crystal, symmetry, system, method, remark, result
monoclinic ZrO2, P21/c, "vacancy of Zr, net spin 1 μB at charge -3 and 0 μB at charge -4", HISS, "one charge is never the lowest (negative U); the host also self-traps holes; from an extrapolated curve; such barriers missed their lab check, and real ones can be far lower", classical hole capture barrier at charge -4 from the configuration coordinate diagram 0.11 eV
diamond cubic Si, Fd-3m, "C on Si's site next to a vacancy of Si, net spin 0 μB at charge 0 and 1 μB at charge -1", r²SCAN, "the spin is unsure; may be a broken-symmetry spin state; from an extrapolated curve; such barriers missed their lab check, and real ones can be far lower", classical hole capture barrier at charge -1 from the configuration coordinate diagram 0.45 eV
monoclinic Ga2O3, -, "Ag dopant on a Ga site, at the Ga site with 6 O neighbors (average distance 2.00 Å), spin moment 1 μB in the +1 charge state and 2 μB in the 0 charge state", r²SCAN, "such barriers missed their lab check, and real ones can be far lower", "classical barrier for electron capture at charge state +1 (configuration-coordinate diagram) 0.66 eV; non-radiative electron-capture barrier by Marcus theory, starting from charge state +1 0.97 eV"
wurtzite GaN, "P6_3mc, #186", "P dopant on a N site, spin state with total moment 1 μB for defect charge +1 and 0 μB for defect charge 0", DD-r2SCAN, "from an extrapolated curve; such barriers missed their lab check, and real ones can be far lower", classical hole capture barrier at charge 0 from the configuration coordinate diagram 0.00 eV; Marcus activation energy for hole capture by the defect in charge state 0 0.00 eV
4H-SiC, P63mc, "interstitial H next to interstitial N, net spin 1 μB at charge +1 and 0 μB at charge 0", r²SCAN, "such barriers missed their lab check, and real ones can be far lower", "classical barrier for electron capture at charge state +1 (configuration-coordinate diagram) 2.00 eV; non-radiative electron-capture barrier by Marcus theory, starting from charge state +1 1.99 eV; classical hole capture barrier at charge 0 from the configuration coordinate diagram 0.01 eV; Marcus activation energy for hole capture by the defect in charge state 0 0.01 eV"
cubic InP, "F-43m, #216", "Li dopant on an In site, spin state with total moment 0 μB for defect charge 0 and 1 μB for defect charge -1", HISS, "one vibration describes it poorly; such barriers missed their lab check, and real ones can be far lower", classical barrier for electron capture at charge state 0 (configuration-coordinate diagram) 0.26 eV
monoclinic HfO2, -, "As dopant on an O site, O site with 3 Hf ligands, mean bond length 2.08 Å, net spin moment 0 μB when the charge is +3 and 1 μB when it is +2, metastable geometry at charge +3", r²SCAN, "it has rearranged away from the named sites; one charge is never the lowest (negative U); such barriers missed their lab check, and real ones can be far lower", "classical barrier for electron capture at charge state +3 (configuration-coordinate diagram) 0.58 eV; non-radiative electron-capture barrier by Marcus theory, starting from charge state +3 0.28 eV"
β-Si3N4, -, "Rh dopant on a Si site, net spin moment: 3 μB for charge -2, 2 μB for charge -3, metastable defect configuration for charge -3", HSE06, "one charge is never the lowest (negative U); from an extrapolated curve; such barriers missed their lab check, and real ones can be far lower", classical barrier for electron capture at charge state -2 (configuration-coordinate diagram) 0.02 eV
C, "Fd-3m, #227", "vacancy, spin state with total moment 0 μB for defect charge +2 and 1 μB for defect charge +1", DD-r2SCAN, "such barriers missed their lab check, and real ones can be far lower", classical hole capture barrier at charge +1 from the configuration coordinate diagram 0.02 eV; Marcus activation energy for hole capture by the defect in charge state +1 0.02 eV
InGaZnO4, "P2/m, #10", "Se dopant on an O site, ordered-cation model, O site with local environment Ga×2, Zn×2, mean 2.03 Å, N↑ − N↓ equivalent to 0 μB at q = +2 and 1 μB at q = +1", r²SCAN, "one charge is never the lowest (negative U); one vibration describes it poorly; from an extrapolated curve; such barriers missed their lab check, and real ones can be far lower", classical hole capture barrier at charge +1 from the configuration coordinate diagram 0.58 eV
MgO, Fm-3m, "P on O's site, net spin 0 μB at charge +3 and 1 μB at charge +2", r²SCAN, "it has rearranged away from the named sites; a lower electronic state was found; one charge is never the lowest (negative U); the carrier changes its orbital on the way; one vibration describes it poorly; from an extrapolated curve; such barriers missed their lab check, and real ones can be far lower", classical barrier for electron capture at charge state +3 (configuration-coordinate diagram) 0.29 eV
corundum (Al2O3), -, "P dopant on an Al site, spin state with total moment 0 μB for defect charge -2 and 1 μB for defect charge -3", HSE06, "one charge is never the lowest (negative U); such barriers missed their lab check, and real ones can be far lower", classical barrier for electron capture at charge state -2 (configuration-coordinate diagram) 0.25 eV